First-principles data

Within r2SCAN with independent particles and HSE06's gap, at 589 nm, trigonal NbTaCd2O6 (space group P3) is found to have a birefringence at 589 nm, if that lies below the direct gap of 0.158 and a refractive index at 589 nm, if that lies below the direct gap of 2.21.
cubic Mg4B6O12S (space group I-43m) was studied in first-order quasi-harmonic phonons in HSE06 (with r2SCAN's k-mesh correction), where its volume at 300 K with vibrations by HSE06 equals 9.93 Å³ per atom, its share of the positive part of the expansion at 300 K that modes with a negative Grüneisen parameter cancel, by HSE06 equals 20 %, its thermal expansion along a at 300 K by HSE06 equals 2.7 10⁻⁶/K, its thermal expansion along b at 300 K by HSE06 equals 2.7 10⁻⁶/K, its thermal expansion along c at 300 K by HSE06 equals 2.7 10⁻⁶/K and its lowest thermal expansion in any direction at 300 K by HSE06 equals 2.7 10⁻⁶/K.
The (001) face of tetragonal V3Hg2Sr2KO12 (space group I4_1/acd) was studied in DFT-r2SCAN, where its surface energy equals 0.59 J/m2.
Within DFT-r2SCAN, rhombohedral Ti2CaSrO6 (space group R3) is found to have a magnetic moment of 0.00 μB/atom.
trigonal Ni2TeS3 (space group P-3m1) was studied in r2SCAN+rVV10, where its density equals 5.46 g/cm³, its energy above competing phases equals 86 meV/atom, its cohesive energy equals 3.92 eV/atom and its states at Fermi level equals 0.37 per eV per atom.
VO2(M1) was studied in r2SCAN+U (remark: without LO-TO splitting), where its highest zone-center phonon equals 820 cm-1. In experiments on VO2 (P21/c), the highest zone-centre phonon is 710 cm⁻¹ (low-temperature phase, infrared-active, E perpendicular to a_m, infrared spectroscopy).
chalcopyrite SnBeAs2 (space group I-42d) (temperature: 300) was studied in DFT-r2SCAN, where its lattice thermal conductivity along c at 300 K by the Boltzmann equation in r2SCAN equals 23.96 W/(m K).
Within DFT-r2SCAN, orthorhombic GdLaO3 (space group Pnma) (remark: the magnetic order is undecided) is found to have a magnetic moment of 0.00 μB/atom.